Compound, Space group, Case, Theory, Remark, Principal value of A(⁶⁹Ga) closest to zero [MHz], Intermediate-magnitude principal value of the ⁶⁹Ga hyperfine tensor [MHz], ⁶⁹Ga A-tensor eigenvalue of largest magnitude [MHz]
wurtzite GaN, P63mc, "Cd on Ga's site next to Fe on Ga's site, charge 0, spin 2, about C1 symmetry, nucleus: Ga with 4 N at 1.93 to 1.98 Å, 3.18 Å from the atom with the most spin", HSE06, the isotropic part lacks core polarization, 10.8, 11.3, 15.4
beta-Ga2O3, C2/m, "Ge on Ga's site next to interstitial O, charge 0, spin 1/2, on the Ga site with 4 O at a mean 1.84 Å, about C1 symmetry, nucleus: Ga with 4 O at 1.83 to 1.86 Å, 2.64 Å from the atom with the most spin", HSE06, this charge is never the stable one; the isotropic part lacks core polarization, -35.4, -36.7, -38.1